First-principles data

Task: estimate the HSE06 hybrid DFT result for monoclinic Bi$_{2}$MgRuO$_{6}$ (space group #14).
Answer: calculated least direct gap 2.20 eV

Task: estimate the r2SCAN meta-GGA result for orthorhombic SrMgGaAl$_{2}$ (space group #44).
Answer: absorption of a small sphere in water (400 to 700 nm) 12 μm²/μm³ and absorption of a small sphere in water (700 to 1350 nm) 5.2 μm²/μm³

Q: What does r2SCAN meta-GGA give for Mg6PdBi2 (space group P-62m)?
A: The elastic constant (C11) is 67.4 GPa, the elastic constant (C12) is 27.8 GPa, the elastic constant (C13) is 49.6 GPa, the elastic constant (C33) is 42.6 GPa and the elastic constant (C44) is 16.2 GPa.

Task: estimate the r2SCAN meta-GGA result for tetragonal Rh$_{2}$CuZn$_{3}$ (space group #123).
Answer: resistivity times mean free path along worst axis 17.9 ×10⁻¹⁶ Ω m²

Task: estimate the r2SCAN meta-GGA result for monoclinic Ti$_{3}$Cr$_{3}$Si$_{5}$ (space group #12).
Answer: resistivity times mean free path along worst axis 58.7 ×10⁻¹⁶ Ω m²

Task: estimate the HSE06 hybrid DFT result for monoclinic Li$_{3}$NpSe$_{4}$ (space group #13).
Answer: calculated band gap 0.73 eV

Q: What does r2SCAN+U shifted to the HSE06 gap give for monoclinic lithium chromium pyrophosphate (space group #5)?
A: The refractive index at 589 nm (at 18° from a) is 1.73, the refractive index at 589 nm (at 31° from c) is 1.75 and the refractive index at 589 nm (along b) is 1.76.

Task: estimate the r2SCAN+U result for orthorhombic cobalt(III) phosphate (space group #29).
Answer: volume 15.2 Å³/atom

Task: estimate the r2SCAN meta-GGA result for orthorhombic Sc$_{2}$IrPtGa$_{4}$ (space group #38).
Answer: colour CIELAB (L*) 77, colour CIELAB (a*) 5, colour CIELAB (b*) 4 and colour CIELAB (C*) 7

Q: What does r2SCAN meta-GGA give for Mg4IrPtGe2 (space group P-6m2)?
A: The bulk modulus is 106 GPa.

Task: estimate the r2SCAN+rVV10 result for Sb-121 Moessbauer spectrometry of trigonal GST.
Answer: isomer shift against InSb (Sb) -5.85 mm/s, quadrupole coupling (Sb) -1.25 mm/s, field gradient Vzz (Sb) 2.86 ×10²¹ V/m² and field gradient's asymmetry (Sb) 0.00

Q: What does r2SCAN meta-GGA give for hexagonal Pb$_{2}$(BO$_{3}$)F (space group #176)?
A: The calculated least direct gap with spin-orbit coupling is 3.55 eV.

Q: What does r2SCAN meta-GGA give for monoclinic CaLa$_{2}$Ni$_{4}$Al$_{2}$ (space group #12)?
A: The colour CIELAB (L*) is 79, the colour CIELAB (a*) is 1, the colour CIELAB (b*) is 1 and the colour CIELAB (C*) is 1.

Task: estimate the r2SCAN meta-GGA result for tetragonal Y$_{2}$CuZn$_{3}$Al$_{4}$ (space group #115).
Answer: mean Bader basin volume (Y) 16.6 Å³, mean Bader basin volume (Cu) 21.3 Å³, mean Bader basin volume (Zn) 24.5 Å³ and mean Bader basin volume (Al) 12.9 Å³

Q: What does r2SCAN meta-GGA give for orthorhombic LaAg (space group #62)?
A: The interband ε2 (3 eV) is 6.7 and the interband ε2 (5 eV) is 3.5.

Q: What does HSE06 hybrid DFT give for orthorhombic LiZr$_{2}$N$_{3}$ (space group #71)?
A: The calculated least direct gap is 1.71 eV and the calculated band gap with spin-orbit coupling is 1.60 eV.

Q: What does r2SCAN meta-GGA give for Zr2FeIr9 (space group P4/mmm)?
A: The sizes of spin moments (with spin-orbit coupling, Fe) is 3.27 μB and the net spin moment (with spin-orbit coupling) is 3.19 μB per formula unit.

Task: estimate the r2SCAN meta-GGA result for GaHf3N2 (space group P63/mmc).
Answer: elastic constant (C11) 379 GPa, elastic constant (C12) 102 GPa, elastic constant (C13) 125 GPa, elastic constant (C33) 317 GPa and elastic constant (C44) 138 GPa

Task: estimate the r2SCAN meta-GGA result for orthorhombic EuSbO$_{2}$Cl (space group #63).
Answer: nearest neighbours (Sb–O) 2.08 Å, nearest neighbours (Eu–O) 2.53 Å and nearest neighbours (Eu–Cl) 3.08 Å

Task: estimate the r2SCAN meta-GGA result for rhombohedral Zr$_{5}$In$_{2}$C$_{3}$ (space group #166).
Answer: plasma frequency 3.46 eV, rms Fermi velocity 5.71 ×10⁵ m/s, resistivity times mean free path 24.4 ×10⁻¹⁶ Ω m², lowest plasma frequency 1.35 eV, highest plasma frequency 4.13 eV and resistivity times mean free path along best axis 17.4 ×10⁻¹⁶ Ω m²

Q: What does r2SCAN meta-GGA give for tetragonal Y$_{2}$Rh$_{5}$P$_{2}$ (space group #123)?
A: The bulk modulus is 159 GPa.

Q: What does r2SCAN+rVV10 give for CaAgHgBr5 (space group C2/c)?
A: The energy of formation is -1.08 eV/atom.

Task: estimate the r2SCAN+U result for monoclinic nickel diselenite (space group #15).
Answer: energy above hull 0.0 meV/atom and density 4.70 g/cm³

Q: What does r2SCAN meta-GGA give for tetragonal VRhAl$_{5}$ (space group #123)?
A: The mean interband ε2 from 800 to 2500 nm is 22.